{"formula": "outward diffusion of C at the ferromagnetic Co(0001) surface", "case": "2.1 C atoms/nm², from its most stable site up to 2.15 Å deep to that on the surface", "xc": "r²SCAN+rVV10 + harmonic transition-state theory on rescaled rev-vdW-DF2 geometries and vibrations", "remark": "the same calculation in rev-vdW-DF2 missed its lab check", "log₁₀ k (T = 200 °C, k in s⁻¹)": -0.3, "log₁₀ k (T = 300 °C, k in s⁻¹)": 2.1, "log₁₀ k (T = 400 °C, k in s⁻¹)": 3.7}
{"formula": "BPSG with an atomic ratio B:P:Si = 3:2:14 (modeled as Si28B6P4O75)", "case": "reaction B-O + HBr → B-Br + H-O of one molecule with one B-O bond, one site selected for a low-lying product, d(B–O) = 1.35 Å, ∠B–O–Si = 134°, attacked B with 3 O neighbors, leaving O with 1 B and 1 Si", "xc": "transition-state theory on r²SCAN+rVV10", "remark": "not checked against measurements; the glass is a bond-switching model; may be several orders of magnitude too high; the attacked bond doesn't fully break; no tunnelling or back reaction", "log10(k/s⁻¹) at 25 °C, with the molecule already next to the bond": 1.2, "log10 of the reaction rate per bond in s⁻¹ at 25 °C, in equilibrium with the gas at 1 bar": -9.5}
{"formula": "hydrogenated amorphous silicon carbonitride (a-SiCN:H, 21 at.% H, Si46N32C26H28 cell)", "case": "reaction Si-C + H2 → Si-H + H-C of one molecule with one Si-C bond, for one representative 1.91 Å Si–C bond, attacked Si coordinated by 2 N and 2 C, leaving C by 1 H and 3 Si, at 97°, 112° and 127° to the breaking bond", "xc": "transition-state theory on r²SCAN+rVV10", "remark": "not checked against measurements; the glass is a bond-switching model; other bonds change too; this glass's gap and easiest reactions may be those of defects; no tunnelling or back reaction", "log10(k/s⁻¹) at 400 °C, with the molecule already next to the bond": -10.4, "log10 of the reaction rate per bond in s⁻¹ at 400 °C, in equilibrium with the gas at 1 bar": -14.2, "log10(k/s⁻¹) at 900 °C, with the molecule already next to the bond": -1.8, "log10 of the reaction rate per bond in s⁻¹ at 900 °C, in equilibrium with the gas at 1 bar": -5.4}
{"formula": "outdiffusion of atomic fluorine at the silicon/titanium-terminated Ti5Si3(0001) surface", "case": "10.4 at./nm² of adsorbed F (5 per simulation cell), weakest-bound atom migrating from the deeper (2.15–4.3 Å) to the shallower (≤ 2.15 Å) subsurface region, most stable site in each, others as surface spectators", "xc": "RPBE + harmonic transition-state theory on rescaled rev-vdW-DF2 geometries and vibrations", "remark": "not checked against measurements", "log₁₀ k (T = 200 °C, k in s⁻¹)": 3.1, "log₁₀ k (T = 300 °C, k in s⁻¹)": 4.7, "log₁₀ k (T = 400 °C, k in s⁻¹)": 5.9}
{"formula": "outward diffusion of S at the ferromagnetic Ni(100) surface", "case": "1.8 S atoms/nm², from its most stable site 2.15 to 4.3 Å deep to that on the surface", "xc": "BEEF-vdW + harmonic transition-state theory on rescaled rev-vdW-DF2 geometries and vibrations", "remark": "not checked against measurements; a host atom moved far off its site; rough, as the saddle is mainly a motion of other atoms; the saddle leads to a state with a displaced host atom; almost no barrier, so only a formal rate", "log₁₀ k (T = 200 °C, k in s⁻¹)": 12.9, "log₁₀ k (T = 300 °C, k in s⁻¹)": 12.9, "log₁₀ k (T = 400 °C, k in s⁻¹)": 12.9}
{"formula": "outdiffusion of atomic nitrogen at the silicon/titanium-terminated TiSi(210) surface", "case": "axes b < c < a, 1.0 N atoms/nm², from its most stable site 2.15 to 4.3 Å deep to that up to 2.15 Å deep", "xc": "RPBE + harmonic transition-state theory on rescaled rev-vdW-DF2 geometries and vibrations", "remark": "not checked against measurements", "log₁₀ k (T = 200 °C, k in s⁻¹)": 5.2, "log₁₀ k (T = 300 °C, k in s⁻¹)": 6.5, "log₁₀ k (T = 400 °C, k in s⁻¹)": 7.4}
{"formula": "amorphous Si28B24N54C8H10 cell representing SiBCN with 8 at.% H", "case": "reaction B-N + CH3OH → B-OCH3 + H-N of one molecule with one B-N bond, cleaving one typical 1.44 Å bond, attacked B center with 2 N and 1 C ligands, leaving N linked to 2 B and 1 Si, angles to the bond at the leaving atom 117° and 121°", "xc": "transition-state theory on r²SCAN+rVV10", "remark": "not checked against measurements; the glass is a bond-switching model; other bonds change too; this glass's gap and easiest reactions may be those of defects; the attacked bond doesn't fully break; no tunnelling or back reaction", "log10(k/s⁻¹) at 400 °C, with the molecule already next to the bond": -1.1, "log10(k/s⁻¹) at 900 °C, with the molecule already next to the bond": 4.4}
{"formula": "inward diffusion of H at the Si-terminated PtSi(011) surface", "case": "axes b < a < c, the most weakly bound atom of an adsorbed layer of 10.1 H atoms/nm² (8 per cell), with the others left on the surface, from its most stable site on the surface to that up to 2.37 Å deep, no tunneling", "xc": "r²SCAN+rVV10 + harmonic transition-state theory on rescaled rev-vdW-DF2 geometries and vibrations", "remark": "not checked against measurements; metastable, as a structure with two adatoms bonded lies lower", "log₁₀ k (T = 200 °C, k in s⁻¹)": -2.9, "log₁₀ k (T = 300 °C, k in s⁻¹)": -0.2, "log₁₀ k (T = 400 °C, k in s⁻¹)": 1.8}
{"formula": "H-free a-SiO_xC_y with 9 at.% C (cell composition Si42C10O64)", "case": "reaction Si-C + CH3OH → Si-OCH3 + H-C of one molecule with one Si-C bond, one site selected for low TS energy, d(Si–C) = 1.94 Å, attacked Si with 3 O and 1 C neighbors, leaving C with 4 Si, ∠Si–C–Si = 106°, 110°, 114° from the attacked bond", "xc": "transition-state theory on r²SCAN+rVV10", "remark": "not checked against measurements; the glass is a bond-switching model; may be several orders of magnitude too high; no tunnelling or back reaction", "log10(k/s⁻¹) at 25 °C, with the molecule already next to the bond": -5.1, "log10 of the reaction rate per bond in s⁻¹ at 25 °C, in equilibrium with the gas at 1 bar": -5.1}
{"formula": "a-Ta3N5", "case": "reaction Ta-N + H2 → Ta-H + H-N of one molecule with one Ta-N bond, attack at the Ta of one TaN6 unit, 2.18 Å bond taken as typical, leaving N shared by 3 Ta at 92° and 95° to this bond", "xc": "transition-state theory on r²SCAN+rVV10", "remark": "not checked against measurements; a learned potential made the glass; the search is unsure in glasses with a metal; includes the molecule's move from another atom, where it may react more easily; the attacked bond doesn't fully break; no tunnelling or back reaction", "log10(k/s⁻¹) at 400 °C, with the molecule already next to the bond": 9.0, "log10(k/s⁻¹) at 900 °C, with the molecule already next to the bond": 10.7}
{"formula": "inward diffusion of H at the Al/Ru-terminated RuAl(110) surface", "case": "1.3 H atoms/nm², from its most stable site on the surface to that up to 2.15 Å deep, no tunneling", "xc": "BEEF-vdW + harmonic transition-state theory on rescaled rev-vdW-DF2 geometries and vibrations", "remark": "not checked against measurements", "log₁₀ k (T = 200 °C, k in s⁻¹)": 1.5, "log₁₀ k (T = 300 °C, k in s⁻¹)": 3.6, "log₁₀ k (T = 400 °C, k in s⁻¹)": 5.0}
{"formula": "outdiffusion of sulfur at the ZrSi2(021) surface with Si termination", "case": "axis convention c < a < b, Γ_S = 1.6 nm⁻², subsurface (0–2.58 Å) to surface, between the most stable sites", "xc": "RPBE + harmonic transition-state theory on rescaled rev-vdW-DF2 geometries and vibrations", "remark": "not checked against measurements; metastable, as a structure with a displaced host atom lies over 1 eV lower", "log₁₀ k (T = 200 °C, k in s⁻¹)": 10.0, "log₁₀ k (T = 300 °C, k in s⁻¹)": 10.5, "log₁₀ k (T = 400 °C, k in s⁻¹)": 10.9}
{"formula": "migration of atomic carbon out toward the stepped (211) face of rhodium", "case": "initial state: most stable subsurface site down to 2.15 Å, final state: most stable surface site, 1.4 C atoms nm⁻²", "xc": "BEEF-vdW + harmonic transition-state theory on rescaled rev-vdW-DF2 geometries and vibrations", "remark": "the same calculation in rev-vdW-DF2 missed its lab check", "log₁₀ k (T = 200 °C, k in s⁻¹)": 4.9, "log₁₀ k (T = 300 °C, k in s⁻¹)": 6.3, "log₁₀ k (T = 400 °C, k in s⁻¹)": 7.3}
{"formula": "amorphous TiO2", "case": "reaction Ti-O + H2S → Ti-SH + H-O of one molecule with one Ti-O bond, at one 1.96 Å bond picked as typical, with the attacked Ti bonded to 6 O, and the leaving O to 3 Ti at angles of 99° and 102° to the bond", "xc": "transition-state theory on r²SCAN+rVV10", "remark": "not checked against measurements; a learned potential made the glass; other bonds change too; may be several orders of magnitude too high; the search is unsure in glasses with a metal; the attacked bond doesn't fully break; no tunnelling or back reaction", "log10(k/s⁻¹) at 25 °C, with the molecule already next to the bond": 1.2, "log10 of the reaction rate per bond in s⁻¹ at 25 °C, in equilibrium with the gas at 1 bar": -52.4}
{"formula": "near-surface diffusion of atomic O into the Ru(10-11) slab", "case": "initial state: most stable surface site, final state: most stable subsurface site down to 2.15 Å, moving atom: the most weakly adsorbed of 10 O per cell (15.1 nm⁻²), others remain adsorbed", "xc": "rev-vdW-DF2 + harmonic transition-state theory", "remark": "not checked against measurements; a lower route may have been missed; the highest saddle may be that of a move along the surface", "log₁₀ k (T = 200 °C, k in s⁻¹)": -12.5, "log₁₀ k (T = 300 °C, k in s⁻¹)": -8.1, "log₁₀ k (T = 400 °C, k in s⁻¹)": -5.0}
{"formula": "a-SiO2 with a low mass density", "case": "reaction Si-O + NH3 → Si-NH2 + H-O of one molecule with one Si-O bond, one bond selected for low ETS, r = 1.63 Å, CN(attacked Si) = 4 O, CN(leaving O) = 2 Si, θ(Si–O–Si) = 125°", "xc": "transition-state theory on r²SCAN+rVV10", "remark": "not checked against measurements; the glass is a bond-switching model; may be several orders of magnitude too high; no tunnelling or back reaction", "log10(k/s⁻¹) at 25 °C, with the molecule already next to the bond": -10.4, "log10 of the reaction rate per bond in s⁻¹ at 25 °C, in equilibrium with the gas at 1 bar": -10.4}
{"formula": "hybrid organosilica glass (SiCOH) with CH2 substituted for one in four bridging oxygens (simulation cell Si32C16O48H32)", "case": "reaction Si-O + H2S → Si-SH + H-O of one molecule with one Si-O bond, attack on Si bonded to 3 O and 1 C, cleaving one 1.63 Å bond to O that bridges 2 Si at 138°, site chosen for low TS energy", "xc": "transition-state theory on r²SCAN+rVV10", "remark": "not checked against measurements; the glass is a bond-switching model; may be several orders of magnitude too high; rough, as the saddle's unstable mode wasn't resolved; no tunnelling or back reaction", "log10(k/s⁻¹) at 25 °C, with the molecule already next to the bond": -22.8, "log10 of the reaction rate per bond in s⁻¹ at 25 °C, in equilibrium with the gas at 1 bar": -23.1}
{"formula": "migration of atomic fluorine out toward the stepped (321) face of molybdenum", "case": "10.8 at./nm² of adsorbed F (6 per simulation cell), weakest-bound atom migrating from the deeper (2.15–4.3 Å) to the shallower (≤ 2.15 Å) subsurface region, most stable site in each, others as surface spectators", "xc": "r²SCAN+rVV10 + harmonic transition-state theory on rescaled rev-vdW-DF2 geometries and vibrations", "remark": "not checked against measurements", "log₁₀ k (T = 200 °C, k in s⁻¹)": 9.2, "log₁₀ k (T = 300 °C, k in s⁻¹)": 9.9, "log₁₀ k (T = 400 °C, k in s⁻¹)": 10.4}